First-principles data

Crystal  Space group  Theory  Convex hull distance ΔE_hull [meV per atom]  Calculated density [g/cm^3]
monoclinic CMnNa3O7Si  P2_1/m  r2SCAN+U  0.0  3.05